Calculated properties

Task: estimate the r2SCAN result for an oxygen vacancy near the a-Al2O3/β-Ga2O3(-201) interface (depth in a-Al2O3 = 1.1 Å, relative to interface 1) (remark: one site in one model; a metastable level in HSE06; the same calculation in HSE06 missed its lab check).
Answer: (+1/0) charge-state transition level above the valence-band edge of β-Ga2O3 2.52 eV